DFT results

According to r2SCAN, a Zn atom (with a share of the trapped electrons; neighbours O at 1.91 and 1.93 Å; nearest metal In at 2.61 Å; 1.48 Å from the defect) at an O vacancy holding one H (charge -1; as H on metal; the missing O was bonded to 2 In and 1 Ga; nearest metals Zn at 1.5 Å, In at 1.9 Å, Zn at 2.1 Å, Zn at 2.6 Å and Ga at 3.0 Å) in amorphous InGaZnO4 (cooled at 270 K/ps) (remark: not checked against measurements; a learned potential made the glass; metals trap two of the electrons, and in HSE06 such forms are almost never as stable as charge +1; includes a lasting rearrangement of the glass; without the cell's charged background, about 0.2 eV higher per unit of positive charge; with the core hole its sign may differ) has a ΔE_B(Zn 1s, initial state) with respect to the pristine-film Zn average of 1.13 eV and a Zn 1s binding energy shift in the initial-state approximation, relative to the same atom without the defect of 1.07 eV.